DFT results

formula, symmetry, system, method, remark, result
ordered CsUHf0.5Ti0.5Te5, P2/m, -, LDA, -, net magnetization 0.22 μB per atom
NbRhAu, I4mm, "(110) surface, 7.1 Å film", GGA-PBEsol, -, density of states N(E) averaged over approximately EF ± 0.2 eV 0.775 states/eV per atom
Cs2F6Pb(10-10) surface, P-3m1, 11.1 Å thin film, r2SCAN+SOC, -, surface energy per unit area 0.19 J m⁻²
In2N4ScY(010) surface, P21/m, 5.0 Å thin film, HSE, -, calculated Eg^dir 1.749 eV
Au3Zn8, C2/m, -, GGA-PBEsol, -, density of states N(E) averaged over approximately EF ± 0.4 eV 0.217 states/eV per atom
Mg2LaInSi, I4mm, -, r²SCAN, -, density of states N(E) averaged over approximately EF ± 0.4 eV 0.460 states/eV per atom
Ti5Te4, I4/m, "S substituting for Te, 1 in 12", BEEF-vdW, -, density of states N(E) averaged over approximately EF ± 0.4 eV 0.905 states/eV per atom
B2Ba2N6Pb3Sr, I4mm, -, GGA-PBEsol, doubtful: the cell and its end members may not have kept one structure, ΔE_mix vs. P4/mmm Sr2BaBN3 and P4/mmm Pb2BaBN3 -34.04 meV per atom
Ta2Co3Sn, P63/mmc, "(10-10) surface, 8.6 Å film", PET-OMat-S (machine-learned potential), -, surface energy per unit area 2.47 J m⁻²
Mg3SSe2(010) surface, Cc, 12.4 Å thin film, MACE-MPA-0 (machine-learned potential), -, surface energy per unit area 0.50 J m⁻²
As2Ca6Ni(10-10) surface, P-62m, 20.4 Å thin film, r2SCAN+rVV10, -, work function φ 2.52 eV
NbV2Sn2S10, P-3m1, -, PBEsol+DMFT, -, maximum long-time d-shell magnetic moment in the paramagnetic phase 0.927 Bohr magnetons; max. instantaneous d moment 1.938 Bohr magnetons
Fe2Co3Ni2, C2/m, "(100) surface, 7.7 Å film", PBEsol+DMFT, -, maximum long-time d-shell magnetic moment in the paramagnetic phase 2.808 Bohr magnetons; max. instantaneous d moment 2.931 Bohr magnetons
Ge5La8Sb, I-4, -, LDA, -, density of states N(E) averaged over approximately EF ± 0.4 eV 0.685 states/eV per atom
Ga2MoTi3(110) surface, P4/mmm, 6.8 Å thin film, r²SCAN, -, surface energy per unit area 1.99 J m⁻²
ordered Cd0.25Zn0.75Te, R3m, "neutral Cd-on-Te antisite defect (CdTe) (site 4 of 4), supercell size: 32 atoms, reference: pure elements", HSE, doubtful: it includes the strain energy of another functional's geometry, ΔEf 3.74 eV
Al2AuLaPt(100) surface, P4/nmm, 6.6 Å thin film, HSE, -, calculated Eg 0.00 eV
La2AuP2O, C2/m, "(110) surface, 11.9 Å film", r²SCAN, -, ⟨dNN⟩ 2.347 angstrom; slab thickness between the outermost nuclei 10.71 angstrom; shortest interatomic distance d_min 2.181 angstrom
Mn6MoTi5, -, "(001) surface slab, film thickness ~12 Å, {110}-oriented with respect to the parent cubic axes", SOGGA, -, net magnetization 0.32 μB per atom
ordered Sb2Se0.5Te2.5, -, "neutral Sb-site vacancy (VSb) (next to 2 Se and 4 Te) in a sheet, simulation box of 20 atoms", GGA-PBEsol, -, out-of-plane distance between the outermost atoms 7.294 angstrom; average nearest-neighbor outward relaxation at the defect site -0.463 angstrom; maximum atomic displacement in the host lattice 2.458 angstrom
AgAs2Au2K3, C2/m, -, LAK, -, calculated Eg 1.31 eV
AlCu2Se4Zn, I-42m, "neutral native Se interstitial (Se_i), simulation box of 32 atoms", GAM, -, density of states N(E) averaged over approximately EF ± 0.4 eV 0.476 states/eV per atom
Pt4Ta, I4/m, -, GGA-PBEsol, -, C33 393.2 GPa; C44 138.6 GPa; Voigt-Reuss-Hill Poisson ratio ν_VRH 0.336; polycrystalline longitudinal elastic wave velocity vl 4.540 km s⁻¹; transverse acoustic velocity vT in polycrystalline form 2.258 km s⁻¹; θD from the mean sound velocity 303.7 K
Nb2Ru, -, "(001) surface slab, ~10 Å thick", HSE, -, work function φ 4.13 eV